Computed values

hexagonal Y10Ga3As3 (P-62m), Hf substituting for Y (HfY) (8-fold site), 5% Hf-doped by SCAN+rVV10 -> N(E) within ~0.4 eV of E_F 0.657 states/eV per atom